Simulation summary

Within r2SCAN+rVV10, Zr(NMe2)4 adsorbed on bare GaN(10-10) (coverage 0.55 per nm², intact) (remark: partly dissociated, with a bond stretched by over 18%) is found to have a Bader charge on the adsorbate (net, positive for electron loss) of 0.18 e and an E_vac(after adsorption) − E_vac(before adsorption) of -1.05 eV. Within binary-encounter-Bethe (BEB) theory on G0W0 levels//ωB97X-D3(BJ), gaseous BMe2(SMe) (name: (methanethiolato)dimethylborane) (remark: not checked against measurements) is found to have a total electron impact ionisation cross-section at 10 eV of 0.0795 Å², a total electron impact ionisation cross-section at 12 eV of 0.694 Å², a total electron impact ionisation cross-section at 15 eV of 2.30 Å², a total electron impact ionisation cross-section at 20 eV of 6.09 Å², a total electron impact ionisation cross-section at 30 eV of 11.3 Å² and a total electron impact ionisation cross-section at 50 eV of 15.1 Å². Within HSE06 on r2SCAN+rVV10 geometries, a free-standing (101) film of 5 cation layers cut from polar orthorhombic (Pca21) HfO2 (polar axis c, bare) (remark: not checked against measurements; it may have no barrier to the lower form; only metastable) is found to have a vacuum level step across the film (positive-polarization side minus negative-polarization side) of -1.73 eV. a single Ta adatom at a close-packed step of Cu(100) was studied in RPBE (remark: the same calculation in r2SCAN+rVV10 missed its lab check on barriers; the adatom is metastable, as it's lower once it enters or rearranges the surface; functionals disagree on its spin), where its hop barrier for an adatom attached at the step's foot, moving along the step equals 0.387 eV, its hopping barrier for interlayer transport down the step, measured from the upper-edge site equals 1.355 eV and its push-out barrier for step descent, from the upper edge equals 0.204 eV. Sn diffusion in fcc Rh (bulk) was studied in RPBE (remark: the same calculation in r2SCAN missed its lab check), where its energy of Sn in the substitutional position above its ground-state configuration there equals 0.00 eV and its ΔE(Sn_Rh–V_Rh) vs. the lowest-energy Sn configuration there equals 1.39 eV. Vacancy-assisted tin migration in trigonal Ni2Al3 (space group P-3m1) (starting from Sn on Ni's site and a vacancy of Ni, whose lowest pair has Sn moved to Al's site) was studied in PBEsol on r2SCAN geometries (remark: the same calculation in r2SCAN missed its lab check; an upper bound), where its Q at fixed vacancy concentration equals 1.41 eV. Beryllium replacing zirconium (Be_Zr) in monoclinic ZrO2 (net spin 0 μB at charge 0 and 1 μB at charge -1, in a metastable form at charge 0) was studied in hybrid DFT (HSE06) (remark: it has rearranged away from the named sites; the same atoms are lower as another defect; one charge is never the lowest (negative U); the host also self-traps holes; such barriers missed their lab check, and real ones can be far lower), where its classical h⁺ capture barrier (CCD curve crossing, q_initial = -1) equals 0.34 eV. The reaction NH2(surface) + 1/2 F2(g) → F(surface) + 1/2 N2(g) + H2(g) on reconstructed α-cristobalite SiO2(101) with NH2, after replacing 4.9 NH2 per nm² by F (1.63 nm² cell) was studied in HSE06//r2SCAN+rVV10 (remark: not checked against measurements; a rebuilt layer, which a real surface needn't reach; the surface is metastable, as it has a lower form), where its ΔE_r averaged over coverage from 0 to this value equals -2.60 eV. Within PBEsol + harmonic transition-state theory on rescaled r2SCAN geometries and vibrations, F_i diffusion in hexagonal TaB2 (space group P6/mmm) (in the slowest direction, along [001]) (remark: not checked against measurements; the real crystal is probably full of vacancies, unlike this ideal one; most of the impurity would be trapped at vacancies, so a measured diffusivity would be lower) is found to have a log10 of the diffusion coefficient in m²/s at 100 °C of -22.4, a log10 of the diffusion coefficient in m²/s at 400 °C of -15.0, a log10 of the diffusion coefficient in m²/s at 800 °C of -11.5, an Arrhenius activation energy E_a of diffusion at 400 °C of 1.23 eV and a log10 of the diffusion pre-exponential factor D_0 (m²/s) at 400 °C of -5.7. Within r2SCAN-D4/SMD//B3LYP-D4, H3PO4 attack on cluster-modeled low-k organosilicate (Si(CH3)F2-OSiH3) in water with Si-O bond rupture (3 further explicit waters, etchant at 1 mol/L, an alternative to the lowest path found, associative path) (remark: this method missed its lab check) is found to have a Gibbs free energy barrier at 25 °C (largest rise from the reactants or any preceding minimum) of 58.2 kJ/mol. Within rev-vdW-DF2, atomic H adsorbed on Mo(110) precovered with 1.7 acac per nm² (1.75 nm² cell, acac: acetylacetonate) (remark: this method missed its lab check on clean surfaces; the search may have missed a lower arrangement of the layer; the clean surface's cell may differ in width) is found to have a change in adsorption energy relative to the clean surface (positive = weaker binding) of -0.07 eV. F at an N vacancy near the interface of hexagonal BN with monolayer MoS2 (1.8 Å into the h-BN from interface 1) was studied in HISS (remark: one site in one model; a metastable level in HSE06; includes a wider rearrangement of the stack; the same calculation in HSE06 missed its lab check), where its (+2/+1) charge transition level above the VBM of monolayer MoS2 equals 2.00 eV. An O atom (neighbours Ga at 1.82 Å (which has 4 O), In at 2.09 Å (6 O), In at 2.09 Å (5 O)) in non-crystalline In–Ga–Zn oxide with [In]:[Ga]:[Zn] = 3:1:1 (defect-free, quenched sample 7, 1 eV broadening, energy scale calibrated to ZnO's measured peak) was studied in r2SCAN with half a core hole (remark: not checked against measurements; a learned potential made the glass), where its absolute height of the 1st of 2 peaks in the oxygen K-edge absorption spectrum equals 0.96 Mb and its maximum cross-section σ_max of O K-edge absorption peak 2 of 2 equals 1.12 Mb. Within RPBE on r2SCAN geometries, vacancy-assisted copper migration in hexagonal NbSi2 (space group P6222) (on Si's site, paired with a vacancy of Si) (remark: not checked against measurements) is found to have a solute–vacancy binding energy (positive = attractive) of -0.08 eV. Within DFT (r2SCAN), a Zn atom (bonded to 5 O at 1.96 to 2.26 Å) in non-crystalline In–Ga–Zn oxide with [In]:[Ga]:[Zn] = 5:1:6 (defect-free, quenched sample 5) (remark: such values missed their lab check; a learned potential made the glass) is found to have a ⁶⁷Zn quadrupole coupling constant (C_Q) of -22.2 MHz and an asymmetry η_Q of the quadrupole coupling tensor of 0.12. Within LAK on r2SCAN geometries, an O atom (bonded to 3 In and 1 Zn; 3.03 Å from the defect) at an O vacancy with one H 2.2 Å away (charge -1; as H on metal; the missing O was bonded to 2 In and 2 Ga; the metals nearest to the vacant site are In at 1.5 Å, Zn at 1.7 Å, In at 2.3 Å, Ga at 2.8 Å and Ga at 3.7 Å) in amorphous In-Ga-Zn oxide (In:Ga:Zn = 4:2:3) (remark: such values missed their lab check; a learned potential made the glass; metals trap two of the electrons, and in HSE06 such forms are almost never as stable as charge +1; the sign means little, as η is near 1) is found to have a nuclear quadrupole coupling constant C_Q of ¹⁷O of 1.64 MHz. Within HSE06 ΔSCF on r2SCAN+rVV10 geometries, a surface Y atom (bonded to 5 O, and to O of the adsorbate; 1.5 Å below the adsorbate-free surface's top heavy atom; one of 2 alike) beside reacted hexafluoroacetylacetone (enol) (split into C5HF6O2 (on Y) and H (on O)) on bixbyite-phase Y2O3(111) after hydroxylation, with 3.1 OH/nm² in bridging positions (coverage 0.52 per nm²) (remark: its lab check passed, but had no case like this; its calibration, in a metal, may not carry over; other products may be lower; less sure for a transition metal in a compound) is found to have an Y 3d5/2 core ionization energy (relative to the vacuum level of the surface with no adsorbate, calibrated using one experimental peak) of 160.36 eV. An O atom (bonded to 2 Ga and 1 Zn; 4.00 Å from the defect) at interstitial H (charge +1; as a hydroxyl; nearest metals Ga at 2.3 Å, Ga at 2.4 Å, Zn at 2.5 Å, Zn at 2.9 Å and Ga at 3.1 Å) in non-crystalline In–Ga–Zn oxide with [In]:[Ga]:[Zn] = 1:3:2 was studied in HSE06 on r2SCAN geometries (remark: such values missed their lab check; a learned potential made the glass; includes a lasting rearrangement of the glass), where its nuclear quadrupole coupling constant C_Q of ¹⁷O equals 5.73 MHz. The mean spectrum of 8 random O atoms in amorphous In-Ga-Zn oxide (In:Ga:Zn = 4:1:1) (defect-free, quenched sample 7, 1 eV broadening, energy scale calibrated to ZnO's measured peak) was studied in r2SCAN with a full core hole (remark: not checked against measurements; a learned potential made the glass), where its absolute height of the 1st of 2 peaks in the oxygen K-edge absorption spectrum equals 0.91 Mb and its maximum cross-section σ_max of O K-edge absorption peak 2 of 2 equals 0.74 Mb. Within harmonic transition-state theory on r2SCAN+rVV10//rev-vdW-DF2, the reaction Ru(CH3)Cp(CO)* → Ru(CH3)(Cp)* + CO* on Ru(0001) (remark: the same calculation in rev-vdW-DF2 missed its lab check on barriers; an adsorbate's ring lies on the surface, and has nearly left its metal) is found to have a log10 of the backward rate constant in site⁻¹ s⁻¹ at 300 °C and unit coverages of 6.2. The reaction Si-O + HCl → Si-Cl + H-O of one molecule with one Si-O bond in borosilicate glass with a 4:15 molar ratio of boron to silicon (model composition Si30B8O72) (at one 1.61 Å bond picked as typical, with the attacked Si bonded to 4 O, and the leaving O to 2 Si at an angle of 144° to the bond) was studied in rev-vdW-DF2 on r2SCAN+rVV10 geometries (remark: the same calculation in r2SCAN+rVV10 missed its lab check on reaction energies; the glass is a bond-switching model), where its energy change on reaction, starting from the free gas and the gas-free glass (negative when favoured) equals 0.83 eV. V_O–N complex near the a-ZrO2/a-SiO2 interface (0.3 Å into the amorphous ZrO2 from interface 1) was studied in hybrid DFT (HSE06) (remark: one site in one model; a metastable level; the defect moves or rebonds away from this site; includes a wider rearrangement of the stack; this method missed its lab check), where its (+3/+2) charge transition level above the VBM of amorphous ZrO2 equals 1.68 eV and its (+2/+1) charge transition level above the VBM of amorphous ZrO2 equals 1.23 eV. A molybdenum–hydrogen defect pair (Mo_W–H_i) in 2H-WSe2 (2H polytype, at the measured lattice, charge +1, atom: Mo with 6 Se at 2.52 to 2.53 Å, part of the defect) was studied in DFT (r2SCAN), where its ground-state Bader charge of Mo equals 0.99 e. Within DFT (LDA), vacancy-compensated Na-doped wurtzite ZnO (Na on 8.33% of cation sites, vacancies on 4.17% of O sites) (stress-free, one quasi-random Zn44Na4O46 cell) (remark: not checked against measurements) is found to have a kt² of 8.0 %. Ni_Ga at the As core of the 90° Shockley partial dislocation in cubic GaAs (space group F-43m) (Burgers vector 1/6⟨112⟩, line along ⟨110⟩, glide plane (111), core structure: glide set, with the double-period reconstruction, one defect per 16.0 Å of line) was studied in DFT (r2SCAN) (remark: this method missed its lab check in Si; includes the potential of a charged line, which depends on the cell), where its segregation energy to the dislocation with E_F at VBM + 0.2 eV, sign chosen so that positive means attraction equals 0.77 eV and its segregation energy to the dislocation with E_F at VBM + 0.82 eV, sign chosen so that positive means attraction equals 1.24 eV. Within ωB97M-V with measured sublimation enthalpies and rev-vdW-DF2's formation energy of the solid, the reaction Co(iPr-dad)2(g) + Si2Cl6(g) + H2(g) → CoSi2(s) + 6 C2H4(g) + 4 HCN(g) + 6 HCl(g) (iPr-dad: 1,4-diisopropyl-1,4-diazabutadiene) (remark: this method missed its lab check) is found to have a ΔH_r at 298 K of 12.07 eV. An O atom (bonded to 2 In and 1 Ga; 3.78 Å from the defect) at an O vacancy (charge 0; the missing O was bonded to 2 In and 1 Ga; nearest metals In at 1.7 Å, Ga at 1.9 Å, In at 2.4 Å, In at 3.4 Å and In at 3.4 Å) in amorphous In-Ga oxide (In:Ga = 2:1) was studied in DFT (r2SCAN) (remark: not checked against measurements; a learned potential made the glass; it may ionize in a larger cell; with the core hole its sign may differ), where its O 1s BE shift (initial state only) vs. mean O BE of the defect-free film equals -0.26 eV and its initial-state O 1s core-level shift (CLS) from the same atom's binding energy in the pristine structure equals -0.31 eV. The reaction Mg-O + H2 → Mg-H + H-O of one molecule with one Mg-O bond in a-MgSiO3 (at one 2.02 Å bond picked for a low product, with the attacked Mg bonded to 5 O, and the leaving O to 1 Si and 2 Mg at angles of 91° and 137° to the bond) was studied in PBE0-D3(BJ) on r2SCAN+rVV10 geometries (remark: barely checked against measurements; a learned potential made the glass; other bonds change too; probably about 0.2 eV too low, to judge by coupled cluster on molecules; the search is unsure in glasses with a metal), where its ΔE‡ relative to the molecule's lowest minimum beside the bond equals 2.21 eV. Within PBEsol ΔSCF on r2SCAN+rVV10 geometries, a C atom (in a molecule with no bond to the surface; bonded to 3 H and C; one of 2 alike) of intact adsorbed tricarbonyl(2,3-dimethylbutadiene)ruthenium on hydroxylated α-Al2O3(0001) slab carrying 15.3 bridging OH groups per square nanometer of surface (coverage 0.73 per nm²) (remark: its lab check passed, but had no case like this) is found to have a C 1s core ionization energy (relative to the vacuum level of the surface with no adsorbate, calibrated using one experimental peak) of 289.21 eV. O on P's site next to interstitial H in zinc-blende InP (space group F-43m) (charge +1, spin 1/2, about C3v symmetry) was studied in r2SCAN on HSE06 geometries (remark: this charge is never the stable one), where its spin population summed over all H atoms equals 0.24 electrons, its spin population summed over all In atoms equals 0.36 electrons, its spin population summed over all O atoms equals 0.07 electrons and its spin population summed over all P atoms equals 0.33 electrons. Within DFT (r2SCAN), La migration by the vacancy mechanism in ZrN (space group Fm-3m) (on Zr's site, paired with a vacancy of Zr) (remark: this method missed its lab check) is found to have a Q at fixed vacancy concentration of 4.14 eV. The band of the Si-O stretch of O bonded to Ga and Si (mixed with the Ga-O stretch of O bonded to Ga and Si; one mode per cell) at the reacting site before the step O-H* + O-SiH2(NHtBu)* → (O)2SiH2* + tBuNH2 (earlier: SiH2(NHtBu)2 binds at O-H and loses NHtBu as tBuNH2) on amorphous InGaZnO4 surface model (OH coverage = 6.9 nm⁻²) (1.2 nm² cell) was studied in r2SCAN+rVV10 (remark: not checked against measurements; one small patch, and a learned potential made the glass), where its integrated IR absorption intensity per cell, polarised along the surface normal equals 11 km/mol.